First-principles data

bare Pd(111), surface Pd atom (bonded to 9 Pd, and to Mo of the adsorbate; 0.1 Å below the adsorbate-free surface's top heavy atom; one of 2 alike) beside the adsorbed product of the step MoCl5 → MoCl4* + Cl*, coverage 0.95 per nm² | r2SCAN on r2SCAN+rVV10 geometries (remark: may be in another magnetic state; the product may have lower forms) | Bader atomic charge q(Pd) in the electronic ground state: -0.02 e
NbSi2 in P6_222, Pd diffusion by exchange with a vacancy, replacing niobium, with a niobium-site vacancy as its partner | r2SCAN | Bader atomic charge of palladium in the transition-state configuration: -0.60 e | magnetic moment of Pd at the transition state: 0 μB | defect relaxation volume in the saddle-point configuration: 1.9 Å³ | nearest palladium-silicon distance at the transition state: 2.55 Å | nearest palladium-niobium distance at the transition state: 3.02 Å
interstitial Pd in a-SiN:H with 20 at.% H, q = -1, average of the lowest-energy sites of the cells | r2SCAN (remark: the glass is a bond-switching model; the guest binds to a flaw of the glass in some cells) | net Bader charge of Pd: -0.33 e | net magnetic moment (spin): 1 μB